DFT results

r2SCAN+rVV10 predicts that a free-standing (111) slab of monoclinic (P21/c) Hf0.5Zr0.5O2 with 2 cation layers (Hf and Zr in alternate planes, bare) (remark: not checked against measurements) has a surface formation energy (mean of both faces) of 1.6 J m⁻², an energy above the bulk monoclinic (P21/c) polymorph of 1221.2 meV per cation and an absolute value of the vacuum-level discontinuity across the film of 0.02 eV. ωB97X-D3(BJ) gives gaseous Ru(allyl)I(CO)⁺ (doublet, cation of: (allyl)(carbonyl)iodoruthenium) a Hirshfeld spin population on the I atom of 0.27 and a Hirshfeld spin population on the carbonyl ligand of 0.00. r2SCAN on r2SCAN+rVV10 geometries gives a C atom (bonded to 2 H and 2 C) of intact adsorbed EtCOOH on bare NiAl(110) (coverage 1.08 per nm²) an initial-state Bader charge of C (no core hole) of 0.10 e. r2SCAN+rVV10 on r2SCAN geometries gives an excess Ni atom in non-crystalline CaMgSi2O6 (Fermi level at mid-gap) (remark: not checked against measurements; a learned potential made the glass) a most stable charge state of 1 e.